Computed values

## bare rutile TiO2(110), ordered monolayer of the carboxylic acid C7H6O2 (R-COOH → RCOO* + H*, R = phenyl, H* on a surface anion), 3.49 molecules per nm², 2 per cell
rev-vdW-DF2 results
remark: sensitive to the slab's thickness
mean count of surface attachment bonds: 1.5 per molecule
average adsorbate–substrate bond length d(O–Ti): 2.04 Å

## α-alumina (R-3c, No. 167), zirconium–fluorine defect pair (Zr_Al–F_O), charge +1, spin 1/2, about C1 symmetry, nucleus: Al with 5 O at 1.76 to 2.00 Å, 2.9 Å from the atom with the most spin
r2SCAN on HSE06 geometries results
quadrupole coupling constant CQ(²⁷Al): 5.07 MHz
Voronoi spin population of the atom: 0.038 electrons

## F on O's site in amorphous Ga-Zn oxide (Ga:Zn = 5:1), at an O site originally bonded to Ga at 1.87 Å, Ga at 1.93 Å, Ga at 1.95 Å
hybrid DFT (HSE06) results
remark: a learned potential made the glass; not checked against measurements; one site in one model; includes a lasting rearrangement of the glass
Fermi level, counted upwards from the conduction band minimum, at which the ion takes two electrons and parts into a neutral O vacancy and a distant ion (charge +1): 0.15 eV

## amorphous In-Ga mixed oxide with a molar In-to-Ga ratio of 1:5, O atom (bonded to 3 Ga; 2.26 Å from the defect) at interstitial H (charge -1; as H on metal; nearest metals Ga at 1.6 Å, Ga at 1.9 Å, Ga at 2.6 Å, Ga at 2.9 Å and Ga at 3.0 Å)
DFT (r2SCAN) results
remark: such values missed their lab check; a learned potential made the glass; usually not the lowest form at this charge
¹⁷O QCC (C_Q): 4.98 MHz
ηQ: 0.77

## first transition state in the aqueous oxidation of the Si-Si bond of SiH2-Si on an edge of a ten-atom cage cut from silicon and capped with H, as on a (100) face (a cluster model of silicon) by H2O2 with F⁻, 3 further explicit waters, etchant at 1 mol/L, its parts already together, multistep oxidation; at this point: Si-O forms and 2 H transfers
ωB97M-V/SMD//B3LYP-D4 results
Wiberg bond index of the Si–Si bond to the leaving group: 0.85
q_IAO(central Si): 0.41 e
IAO atomic charge on the departing Si atom: -0.05 e
WBI of the forming Si–O bond: 0.21

## A-type lanthanum oxide, Zr_i diffusion, path: the lowest for long-range travel within one plane, charge +2
DFT (PBEsol) results
remark: not checked against measurements
activation barrier for hopping: 2.21 eV

## the first transition state in the aqueous cleavage of the Si-B bond of SiF3-BH3⁻ (a cluster model of boron-doped silicon) by water, 3 further explicit waters, in pure water, associative path; at this point: Si-O forms and 2 H transfers
ωB97M-V/SMD//B3LYP-D4 results
Wiberg bond order (WBO) of the silicon–boron bond to the leaving group: 0.94
q_IAO(central Si): 1.69 e
IAO atomic charge on the departing B atom: -0.84 e
WBI of the forming Si–O bond: 0.51

## HfO2(-111) (monoclinic, fluorinated surface, 18.3 F/nm²), top Hf atom (originally bonded to 6 F; already out on the surface, 6.3 Å from its lattice site) carrying 2 N2H4, in a rebuilt form of the surface, 1.31 nm² cell
r2SCAN+rVV10 results
remark: the surface has many rebuilt forms, and lower ones may exist; the surface is metastable, as it has a lower form
Bader partial charge on the hafnium atom: 2.76 e
Σq_Bader over the ligands: 0.38 e
displacement of the Hf atom toward the vacuum: -0.43 Å
minimum Hf-surface bond length: 2.17 Å
Nb(Hf–surface), remaining: 3

## zircon-type ZrSiO4, hydrogen–vacancy defect pair (H_i–V_O), charge -2, spin 1/2, about C1 symmetry, nucleus: H with 2 Zr at 1.87 to 2.02 Å, 1 Si at 2.01 Å and 1 O at 2.12 Å, part of the defect, 1.87 Å from the atom with the most spin
r2SCAN on HSE06 geometries results
A_iso(¹H): -11.2 MHz
¹H dipolar hyperfine coupling T (A∥ = a_iso + 2T): -6.03 MHz
Voronoi spin population of the atom: 0.111 electrons

## calcium fluoride (Fm-3m, No. 225), oxygen–oxygen defect pair (O_F–O_F), charge +1, D2h symmetry, atom: one of the defect's two O, with 1 O, 4 Ca and 4 F as neighbours
DFT (r2SCAN) results
on-site force constant along the stiffest axis (all other atoms fixed): 41.6 eV/Å²
on-site IFC (intermediate axis, other atoms fixed): 8.54 eV/Å²
minimum principal value of the onsite force-constant tensor Φii (all other atoms clamped): 2.35 eV/Å²

## F in-diffusion at Si-terminated TaSi2(10-12), the most weakly bound atom of an adsorbed layer of 9.8 F atoms/nm² (10 per cell), with the others left on the surface, from its most stable site up to 2.15 Å deep to that 2.15 to 4.3 Å deep
BEEF-vdW on rescaled rev-vdW-DF2 geometries results
remark: not checked against measurements; the layer reconstructs the surface, and other reconstructions may be lower; metastable, as a structure with a displaced host atom lies over 1 eV lower; the saddle leads to a state with a displaced host atom; not the effective barrier, as the route passes a lower minimum that would trap the atom
energy of the saddle point relative to the starting site, without zero-point energy: 0.99 eV

## 4H-silicon carbide, sodium replacing silicon, 4H polytype, quasi-cubic (k) Si site, neutral, 3 unpaired electrons
r2SCAN + T-matrix results
remark: not checked against measurements; leaves out scattering by the defect's spin or reorientation; the change in the bonds probably reaches beyond the atoms calculated
lowest frequency of resonant phonon scattering, identified from phase shifts, sharp or broad: 5.0 THz